First-principles data

r²SCAN+rVV10 run on initially bare m-HfO₂(-111) after adsorption of 3.1 HBr/nm², 1.31 nm² slab cell (remark: a rebuilt layer, which a real surface needn't reach; from a provisional projection) finished: ⟨ICOHP⟩ of intact Hf–O back bonds, before modification, surface Hf sites taking up 1 added Br = -4.57 eV, mean ICOHP per intact Hf–O back bond in the modified surface, surface Hf carrying 1 added Br = -4.49 eV